Simulation summary

## a-InGaZnO (In:Ga:Zn = 2:3:1), O atom (bonded to 3 In and 1 Zn; to 2 In and 1 Zn without the defect; 3.15 Å from the defect) at interstitial H (charge -1; as H on metal; nearest metals In at 2.0 Å, In at 2.0 Å, Ga at 2.6 Å, Zn at 3.2 Å and In at 3.3 Å)
LAK on r2SCAN geometries results
remark: such values missed their lab check; a learned potential made the glass; usually not the lowest form at this charge
¹⁷O quadrupole coupling C_Q (eQV_zz/h): 2.54 MHz

## amorphous In-Ga-Zn oxide (In:Ga:Zn = 1:3:6), O atom (bonded to 1 In and 3 Zn; 3.17 Å from the defect) at interstitial H (charge +1; as a hydroxyl; nearest metals Ga at 2.4 Å, Zn at 2.6 Å, Zn at 2.6 Å, Ga at 2.8 Å and Zn at 3.1 Å)
HSE06 on r2SCAN geometries results
remark: such values missed their lab check; a learned potential made the glass; the sign means little, as η is near 1
¹⁷O quadrupole coupling C_Q (eQV_zz/h): -1.71 MHz

## amorphous Ga-Zn mixed oxide with a molar Ga-to-Zn ratio of 5:1, O atom (bonded to 2 Ga and 1 Zn; 3.92 Å from the defect) at interstitial H (charge -1; as H on metal; nearest metals Ga at 1.7 Å, Ga at 1.9 Å, Ga at 2.7 Å, Ga at 3.3 Å and Ga at 3.4 Å)
LAK on r2SCAN geometries results
remark: such values missed their lab check; a learned potential made the glass; usually not the lowest form at this charge
¹⁷O quadrupole coupling C_Q (eQV_zz/h): 5.40 MHz

## amorphous In-Ga mixed oxide with a molar In-to-Ga ratio of 1:5, O atom (bonded to 1 In and 2 Ga; 3.02 Å from the defect) at an O vacancy holding one H (charge -1; as H on metal; the missing O was bonded to 1 In and 2 Ga; nearest metals Ga at 1.4 Å, Ga at 1.6 Å, In at 2.4 Å, Ga at 2.9 Å and Ga at 3.4 Å)
LAK on r2SCAN geometries results
remark: such values missed their lab check; a learned potential made the glass; metals trap two of the electrons, and in HSE06 such forms are almost never as stable as charge +1
¹⁷O quadrupole coupling C_Q (eQV_zz/h): 3.93 MHz

## amorphous In-Ga mixed oxide with a molar In-to-Ga ratio of 1:2, O atom (bonded to 2 In and 2 Ga; to 1 In and 2 Ga without the defect; 2.00 Å from the defect) at an O vacancy with one H 3.6 Å away (charge -1; as H on metal; the missing O was bonded to 1 In and 2 Ga; the metals nearest to the vacant site are In at 1.5 Å, Ga at 1.7 Å, In at 2.5 Å, Ga at 3.0 Å and Ga at 3.3 Å)
LAK on r2SCAN geometries results
remark: such values missed their lab check; a learned potential made the glass; metals trap two of the electrons, and in HSE06 such forms are almost never as stable as charge +1
¹⁷O quadrupole coupling C_Q (eQV_zz/h): -2.91 MHz

## amorphous Ga-Zn mixed oxide with a molar Ga-to-Zn ratio of 1:1, O atom (bonded to 2 Ga and 1 Zn; 2.45 Å from the defect) at interstitial H (charge -1; as a hydroxyl; nearest metals Zn at 2.4 Å, Ga at 2.4 Å, Zn at 2.4 Å, Zn at 2.6 Å and Ga at 3.2 Å)
DFT (r2SCAN) results
remark: such values missed their lab check; a learned potential made the glass; metals trap two of the electrons; includes a lasting rearrangement of the glass
¹⁷O quadrupole coupling C_Q (eQV_zz/h): -4.31 MHz
η_Q: 0.74

## amorphous In-Ga mixed oxide with a molar In-to-Ga ratio of 2:1, O atom (bonded to 2 In and 2 Ga at 1.90 to 2.30 Å), defect-free, quenched sample 5
HSE06 on r2SCAN geometries results
remark: such values missed their lab check; a learned potential made the glass; the sign means little, as η is near 1
¹⁷O quadrupole coupling C_Q (eQV_zz/h): 1.99 MHz

## a-InGaZnO (In:Ga:Zn = 1:2:1), O atom (bonded to 3 Ga; 2.45 Å from the defect) at an O vacancy (charge +2; the missing O was bonded to 1 In and 3 Ga; nearest metals In at 2.0 Å, Ga at 2.3 Å, Ga at 2.3 Å, Ga at 2.6 Å and Ga at 3.4 Å)
DFT (r2SCAN) results
remark: such values missed their lab check; a learned potential made the glass; includes a lasting rearrangement of the glass
¹⁷O quadrupole coupling C_Q (eQV_zz/h): 5.72 MHz
η_Q: 0.50

## amorphous InGaZnO₄, O atom (bonded to 1 In and 2 Ga; 3.04 Å from the defect) at an O vacancy with one H 2.3 Å away (charge -1; as H on metal; the missing O was bonded to 3 In and 1 Ga; the metals nearest to the vacant site are In at 1.9 Å, In at 1.9 Å, Ga at 2.1 Å, In at 2.6 Å and Ga at 3.6 Å)
DFT (r2SCAN) results
remark: such values missed their lab check; a learned potential made the glass; it may ionize in a larger cell; metals trap two of the electrons, and in HSE06 such forms are almost never as stable as charge +1
¹⁷O quadrupole coupling C_Q (eQV_zz/h): 5.88 MHz
η_Q: 0.75

## a-InGaZnO (In:Ga:Zn = 3:2:1), O atom (bonded to 2 In and 1 Ga; 2.93 Å from the defect) at an O vacancy holding one H (charge -1; as H on metal; the missing O was bonded to 4 In; nearest metals In at 1.9 Å, In at 2.1 Å, In at 2.4 Å, In at 2.9 Å and Ga at 3.5 Å)
LAK on r2SCAN geometries results
remark: such values missed their lab check; a learned potential made the glass; it may ionize in a larger cell; metals trap two of the electrons, and in HSE06 such forms are almost never as stable as charge +1
¹⁷O quadrupole coupling C_Q (eQV_zz/h): 5.04 MHz

## amorphous In-Ga mixed oxide with a molar In-to-Ga ratio of 1:1, O atom (neighbours Ga at 1.92 Å (which has 5 O), In at 2.11 Å (5 O), In at 2.23 Å (6 O), In at 2.40 Å (4 O); 2.73 Å from the defect) at an O vacancy (charge 0; the missing O was bonded to 2 In and 1 Ga; nearest metals Ga at 1.6 Å, In at 2.0 Å, In at 2.3 Å, In at 3.6 Å and In at 3.7 Å)
DFT (r2SCAN) results
remark: such values missed their lab check; a learned potential made the glass
¹⁷O quadrupole coupling C_Q (eQV_zz/h): -2.25 MHz
η_Q: 0.23

## amorphous Ga-Zn mixed oxide with a molar Ga-to-Zn ratio of 1:2, O atom (bonded to 4 Zn; 3.72 Å from the defect) at an O vacancy (charge 0; the missing O was bonded to 1 Ga and 3 Zn; nearest metals Zn at 1.4 Å, Ga at 1.7 Å, Zn at 1.9 Å, Zn at 2.4 Å and Zn at 3.4 Å)
LAK on r2SCAN geometries results
remark: such values missed their lab check; a learned potential made the glass
¹⁷O quadrupole coupling C_Q (eQV_zz/h): 2.14 MHz

## amorphous Ga-Zn mixed oxide with a molar Ga-to-Zn ratio of 2:1, O atom (bonded to 2 Ga and 1 Zn at 1.86 to 1.97 Å), defect-free, quenched sample 3
DFT (r2SCAN) results
remark: such values missed their lab check; a learned potential made the glass
¹⁷O quadrupole coupling C_Q (eQV_zz/h): -4.73 MHz
η_Q: 0.78

## amorphous In-Zn mixed oxide with a molar In-to-Zn ratio of 1:2, O atom (bonded to 1 In and 3 Zn; 2.73 Å from the defect) at an O vacancy holding one H (charge +1; as H on metal; the missing O was bonded to 1 In and 3 Zn; nearest metals Zn at 1.7 Å, Zn at 2.0 Å, Zn at 2.3 Å, In at 2.8 Å and In at 3.1 Å)
LAK on r2SCAN geometries results
remark: such values missed their lab check; a learned potential made the glass; includes a lasting rearrangement of the glass; the sign means little, as η is near 1
¹⁷O quadrupole coupling C_Q (eQV_zz/h): -2.34 MHz

## a-InGaZnO (In:Ga:Zn = 1:1:2), O atom (bonded to 2 In and 2 Ga; to 1 In and 2 Ga without the defect; 2.98 Å from the defect) at an O vacancy holding one H (charge +1; as H on metal; the missing O was bonded to 1 In and 2 Zn; nearest metals Zn at 1.9 Å, Zn at 1.9 Å, In at 2.8 Å, Ga at 3.2 Å and Ga at 3.4 Å)
HSE06 on r2SCAN geometries results
remark: such values missed their lab check; a learned potential made the glass
¹⁷O quadrupole coupling C_Q (eQV_zz/h): -3.43 MHz

## amorphous In-Ga oxide (In:Ga = 3:1), O atom (bonded to 2 In and 1 Ga; 3.56 Å from the defect) at interstitial H (charge -1; as H on metal; nearest metals Ga at 1.6 Å, In at 2.4 Å, In at 3.1 Å, In at 3.3 Å and Ga at 3.6 Å)
LAK on r2SCAN geometries results
remark: such values missed their lab check; a learned potential made the glass; usually not the lowest form at this charge; includes a lasting rearrangement of the glass
¹⁷O quadrupole coupling C_Q (eQV_zz/h): 5.15 MHz

## amorphous In-Ga-Zn oxide (In:Ga:Zn = 4:1:1), O atom (bonded to 4 In at 2.09 to 2.41 Å), defect-free, quenched sample 6
DFT (r2SCAN) results
remark: such values missed their lab check; a learned potential made the glass
¹⁷O quadrupole coupling C_Q (eQV_zz/h): -2.44 MHz
η_Q: 0.70

## a-InGaZnO (In:Ga:Zn = 10:1:1), O atom (bonded to 2 In and 1 Ga; 3.31 Å from the defect) at an O vacancy with one H 2.3 Å away (charge -1; as H on metal; the missing O was bonded to 3 In; the metals nearest to the vacant site are In at 1.5 Å, In at 1.9 Å, In at 2.3 Å, In at 3.1 Å and In at 3.5 Å)
DFT (r2SCAN) results
remark: such values missed their lab check; a learned potential made the glass; it may ionize in a larger cell; metals trap two of the electrons, and in HSE06 such forms are almost never as stable as charge +1; the sign means little, as η is near 1
¹⁷O quadrupole coupling C_Q (eQV_zz/h): 3.61 MHz
η_Q: 0.93

## amorphous Ga-Zn mixed oxide with a molar Ga-to-Zn ratio of 1:5, O atom (bonded to 4 Zn; 3.51 Å from the defect) at interstitial H (charge -1; as a hydroxyl; nearest metals Zn at 2.5 Å, Zn at 2.5 Å, Zn at 3.3 Å, Zn at 3.4 Å and Zn at 3.6 Å)
DFT (r2SCAN) results
remark: such values missed their lab check; a learned potential made the glass; it may ionize in a larger cell; metals trap two of the electrons, and in HSE06 such forms are almost never as stable as charge +1
¹⁷O quadrupole coupling C_Q (eQV_zz/h): 1.85 MHz
η_Q: 0.66

## amorphous Ga₂O₃, O atom (bonded to 3 Ga; to 4 Ga without the defect; 2.90 Å from the defect) at an O vacancy (charge +2; the missing O was bonded to 4 Ga; nearest metals Ga at 2.0 Å, Ga at 2.1 Å, Ga at 2.5 Å, Ga at 2.7 Å and Ga at 3.1 Å)
LAK on r2SCAN geometries results
remark: such values missed their lab check; a learned potential made the glass
¹⁷O quadrupole coupling C_Q (eQV_zz/h): 5.10 MHz

## a-InGaZnO (In:Ga:Zn = 2:1:2), O atom (bonded to 1 In and 3 Zn; 3.49 Å from the defect) at an O vacancy holding two H (charge +2; as one H on metal and a hydroxyl; the missing O was bonded to 3 In and 1 Zn; nearest metals Zn at 1.9 Å, In at 2.1 Å, In at 2.2 Å, Ga at 3.7 Å and In at 3.8 Å)
LAK on r2SCAN geometries results
remark: such values missed their lab check; a learned potential made the glass
¹⁷O quadrupole coupling C_Q (eQV_zz/h): -1.62 MHz

## amorphous In-Zn mixed oxide with a molar In-to-Zn ratio of 1:5, O atom (bonded to 2 In and 3 Zn; 3.36 Å from the defect) at interstitial H (charge -1; as a hydroxyl; nearest metals Zn at 2.5 Å, Zn at 2.5 Å, Zn at 2.6 Å, Zn at 2.7 Å and In at 2.9 Å)
DFT (r2SCAN) results
remark: such values missed their lab check; a learned potential made the glass; it may ionize in a larger cell; metals trap two of the electrons, and in HSE06 such forms are almost never as stable as charge +1; includes a lasting rearrangement of the glass
¹⁷O quadrupole coupling C_Q (eQV_zz/h): -1.69 MHz
η_Q: 0.86

## amorphous In-Ga-Zn oxide (In:Ga:Zn = 5:1:3), O atom (bonded to 3 In and 1 Zn; 4.00 Å from the defect) at an O vacancy holding one H (charge -1; as H on metal; the missing O was bonded to 4 In; nearest metals In at 1.8 Å, In at 1.9 Å, In at 2.1 Å, In at 2.8 Å and Ga at 3.7 Å)
HSE06 on r2SCAN geometries results
remark: such values missed their lab check; a learned potential made the glass; it may ionize in a larger cell; metals trap two of the electrons, and in HSE06 such forms are almost never as stable as charge +1
¹⁷O quadrupole coupling C_Q (eQV_zz/h): 2.26 MHz

## amorphous In-Zn oxide (In:Zn = 5:1), O atom (bonded to 4 In at 2.15 to 2.33 Å), defect-free, quenched sample 7
DFT (r2SCAN) results
remark: such values missed their lab check; a learned potential made the glass
¹⁷O quadrupole coupling C_Q (eQV_zz/h): -1.99 MHz
η_Q: 0.57